First-principles data

Q: What does r2SCAN give for tetragonal TaTi in P4/nmm?
A: The volume is 17.7 Å³/atom.